First-principles data

According to r2SCAN, Si diffusion along the Σ3 (110) twist grain boundary in bcc Mo (remark: this method missed its lab check) has a segregation energy, E$_{seg}$, with respect to the most stable bulk site in Mo (negative for attraction) of -0.13 eV.